Simulation summary

monoclinic Ba₂CaCuMo₂F₁₄ (C2/c) / r2SCAN+U / modulus of the calcium nuclear quadrupole coupling e²Qq/h: 2.61 MHz / Ca NQR frequency ν_NQR (highest line): 0.559 MHz / main component Vzz of the EFG tensor at Cu: -17.5 ×10²¹ V/m² / asymmetry parameter of the electric field gradient at Cu: 0.14 / modulus of the copper nuclear quadrupole coupling e²Qq/h: 93.0 MHz / Cu NQR frequency ν_NQR (highest line): 46.7 MHz
Ba3ScP3 (P21/c) / r2SCAN+rVV10 / second-order elastic constant C11: 70.4 GPa / second-order elastic constant C12: 28.2 GPa / second-order elastic constant C13: 33.7 GPa / second-order elastic constant C22: 55.1 GPa / second-order elastic constant C23: 25.0 GPa / second-order elastic constant C33: 63.0 GPa
monoclinic Ni₃Ir (C2/m) / r2SCAN / ωp: 5.42 eV / root-mean-square Fermi velocity: 3.62 ×10⁵ m/s / ρ·λ: 7.08 ×10⁻¹⁶ Ω m² / lowest free-carrier plasma energy: 3.78 eV / highest plasma frequency ωp in any direction: 6.50 eV / ρλ along the most favorable axis: 5.17 ×10⁻¹⁶ Ω m²
CaZn2GaAl (Imm2) / r2SCAN / 450 nm reflectance: 58 % / 550 nm reflectance: 54 % / 633 nm reflectance: 52 % / 650 nm reflectance: 51 %
monoclinic ordered Rb₀.₄Li₀.₆I (C2/m) / HSE06 / calculated minimum direct energy gap: 4.97 eV / calculated band gap in the presence of spin-orbit coupling: 4.67 eV / calculated smallest direct gap including spin–orbit coupling (SOC): 4.67 eV
SrCo2(AsO4)2 (P-1) / r2SCAN+U / second-order elastic constant C11: 164 GPa / second-order elastic constant C12: 60.1 GPa / second-order elastic constant C13: 64.0 GPa / second-order elastic constant C22: 73.5 GPa / second-order elastic constant C23: 53.9 GPa / second-order elastic constant C33: 125 GPa
orthorhombic Sr₃Pt₂Bi₃ (Cmcm) / r2SCAN+rVV10 / perceptual lightness L*: 70 / a* (CIELAB colour): 3 / b*: -2 / CIELAB chroma C*: 3
LiNpSeS (R3m) / HSE06 / calculated band gap Eg: 1.09 eV
tetragonal Y₂Pt₄CuP₃ (P4̄m2) / r2SCAN / P 3p orbital occupancy per atom: 3.7 / normalized first moment of the occupied P 3p projected density of states about EF: -5.27 eV
orthorhombic PtAuZn₂ (Pmm2) / r2SCAN / D(EF): 0.25 per eV per atom
trigonal AcCr(PO₄)₂ (P3̄) / r2SCAN+U shifted to the HSE06 gap / static refractive index n(0): 1.77 / electronic part of the relative permittivity (εel): 3.12 / refractive index at 589 nm: 1.79 / long-wavelength birefringence: 0.018 / optical birefringence at 589 nm: 0.019 / reciprocal dispersive power: 58
cubic CoNiCuAl (F4̄3m) / r2SCAN / formation energy per atom: -0.23 eV atom⁻¹
cubic Cs₂AgLaBr₆ (Fm3̄m) / r2SCAN+rVV10 / density-of-states mass of conduction electrons: 32 m_e / effective density of states for electrons at T = 300 K: 4.5e+21 per cm³ / energy separation between the two lowest conduction bands: 0.02 eV / hole mass: 0.85 m_e / m*_DOS,h: 7.2 m_e / effective DOS Nv (T = 300 K): 4.9e+20 per cm³
orthorhombic Sc₂CoNiGa (Imm2) / r2SCAN / largest on-site spin moment (sphere-integrated): 0.37 Bohr magnetons
tetragonal ScMnPd₆ (P4/mmm) / r2SCAN (remark: metallic, and in good metals electrons carry most of the heat) / Pugh's ratio B/G: 2.96 / longitudinal acoustic velocity: 4.80 km s⁻¹ / shear wave velocity: 2.32 km s⁻¹ / average elastic wave velocity vm: 2.61 km s⁻¹ / Debye temperature θD: 313 K / lower limit of lattice thermal conductivity: 0.85 W m-1 K-1
NbVCo2 (P4/mmm) / r2SCAN / Nb 4d projected DOS at the Fermi level (states/eV per Nb atom): 0.48 / V 3d projected DOS at the Fermi level (states/eV per V atom): 0.73 / Co 3d projected DOS at the Fermi level (states/eV per Co atom): 0.17